DFT results

| Formula | System | Method | Remark | Result |
|---|---|---|---|---|
| amorphous SiO2 with 4.1 OH per nm² | tricarbonyl(cycloheptatriene)molybdenum adsorbed on a full inhibitor layer of trimethoxy(propyl)silane (bound by Si(nPr)(OMe)3 + H* → SiC5H13O2* + CH4O; 2.8 per nm²), 1.45 nm² cell, gas at 10 Pa | transition-state theory on rev-vdW-DF2//r²SCAN+rVV10 | not checked against measurements; one patch of a glass that a learned potential made; the slab has a lower form; with estimated vibrations | log10 θ<sub>eq</sub> of the intact molecule at 250 °C, neglecting reactions -9.6 |
| amorphous InGaZnO<sub>4</sub> surface at a coverage of 6.9 OH per nm² | Cl atom (bonded to Mo) of intact adsorbed MoO2Cl2, at a coverage of 0.86/nm² | r²SCAN+rVV10 | one small patch, and a learned potential made the glass; the surface is metastable, as it has a lower form; partly dissociated, with a bond stretched by over 18%; at best metastable, as a reacted form is lower; a bond of the surface opens | chlorine–molybdenum bond length 2.36 Å; vertical position with respect to the top non-H surface atom prior to adsorption 2.1 Å |